Computed values

FePt6Pd (Pmm2) by OFR2 -> mean density of states in a window of roughly ±0.2 eV centred on EF 1.236 states/eV per atom, spin polarization ratio near the Fermi energy -12.08 %, largest on-site spin moment 3.267 μB
PtCo3Al4 (P4/mmm, #123), -0.75% [110] uniaxial strain by r2SCAN meta-GGA -> mean density of states in a window of roughly ±0.2 eV centred on EF 0.279 states/eV per atom, strain energy per atom 0.632 meV/atom, uniaxial stress (tension positive) -2.164 GPa
rutile-type ruthenium oxide, -2% biaxial strain parallel to (001) by r²SCAN+rVV10 -> mean density of states in a window of roughly ±0.2 eV centred on EF 0.476 states/eV per atom
SrCa3Cu4 (P3m1, #156), -2% [1-100] uniaxial strain by HSEsol -> mean density of states in a window of roughly ±0.2 eV centred on EF 0.447 states/eV per atom